compound; space group; case; functional; result
Pt3PdSi4; Pm; (100) biaxial strain, ε = +1.2%; DFT-PBEsol; "longest distance from Pd to its first shell of neighbours 2.923 Å; strain normal to the (100) plane -1.075 %"
Au2PdInSn4; P2/m; +0.75% biaxial strain in the (001) plane; DFT (r2SCAN); "longest distance from Pd to its first shell of neighbours 2.816 Å; strain normal to the (001) plane -0.952 %"
PtPdNi2Si4; Pm; +2% biaxial strain in the (001) plane; DFT-PBE; "longest distance from Pd to its first shell of neighbours 2.877 Å; strain normal to the (001) plane -2.031 %"
MnFe2PdNi2; Cm; (001) biaxial strain, ε = +1.2%; DFT-PBEsol; "longest distance from Pd to its first shell of neighbours 2.620 Å; strain normal to the (001) plane -1.279 %"
Co5Pd3; Pm; (100) biaxial strain, ε = +1%; DFT-PBEsol; "longest distance from Pd to its first shell of neighbours 2.830 Å; strain normal to the (100) plane -0.831 %"
PtPdSi2; P21/m; (010) biaxial strain, ε = -1%; DFT-PBEsol; "longest distance from Pd to its first shell of neighbours 2.863 Å; strain normal to the (010) plane 1.257 %"
LiAg3Pd2H4; Amm2; uniaxial [100] strain of +2%; DFT (r2SCAN); longest distance from Pd to its first shell of neighbours 1.700 Å
Fe2CoPd3Ni2; Pmmm; (100) biaxial strain, ε = +1.5%; DFT (LDA); "longest distance from Pd to its first shell of neighbours 2.665 Å; strain normal to the (100) plane -1.868 %"
La2PdCoSi4; Amm2; P = 16 GPa; DFT-PBEsol; "longest distance from Pd to its first shell of neighbours 2.406 Å; change in volume -11.00 %"
PtPdTe4; C2/m; (001) biaxial strain, ε = -0.8%; DFT-PBEsol; "longest distance from Pd to its first shell of neighbours 2.704 Å; strain normal to the (001) plane 0.825 %"
PtPd2NiGe4; Pm; (001) biaxial strain, ε = -1.5%; DFT-PBE; "longest distance from Pd to its first shell of neighbours 3.016 Å; strain normal to the (001) plane 1.767 %"
Pd2GeSi; Pmc21; uniaxial [001] strain of -1%; DFT-PBEsol; "longest distance from Pd to its first shell of neighbours 2.915 Å; mean transverse strain 0.334 %"